Calculated properties

According to LDA, a (10$\bar{1}$0) slab of R8 elemental silicon (8.9 Å film, hydrogen-capped) (remark: doubtful: it includes the strain energy of another functional's geometry) has an E$_{surf}$ with the bulk solid and H$_2$ molecules as reference states of 0.060 J/m^2.
Experimentally, Au (Fm-3m) has a mean surface energy of 1.37 J/m² (in ultra high vacuum or helium). At the PBE level, the (110) surface of Au in Fm-3m (5.7 Å film) (remark: doubtful: it includes the strain energy of another functional's geometry) shows a specific surface energy of 0.84 J/m^2.
At the rSCAN level, a two-dimensional crystal of Cd$_2$AsPO$_6$ (remark: doubtful) shows a valence band maximum below the vacuum level of 7.79 eV.
According to PBE+D3(BJ), a neutral tungsten monovacancy (V$_{W}$) in 2H-tungsten(IV) selenide (under +0.8% of biaxial strain in the (0001) plane, 24-atom cell) (remark: doubtful: the moment doesn't fit the electron count, so bands are partly filled on this k-mesh) has a total magnetization of the cell of 0.681 Bohr magnetons and a largest atomic spin magnetic moment of 0.103 Bohr magnetons.
At the PET-OMat-S (machine-learned potential) level, a chlorine substitutional on selenium (Cl$_{Se}$) (site 2 of 3) in Hg$_2$SSe in P3m1 (1 in 9) shows a substitution energy of -0.83 eV.
At the PBEsol level, In2ScGaO6 in R3 shows a bulk modulus K of 179 GPa.
At the LDA level, a two-dimensional crystal of 2H-tungsten(IV) telluride (4 layers) shows a CBM depth below vacuum of 3.98 eV.
At the PBE level, neutral interstitial hydrogen (H$_{i}$) in In$_2$AlN$_3$ in Cmc2$_1$ (24-atom cell) shows a greatest distance moved by any host atom of 0.202 Å.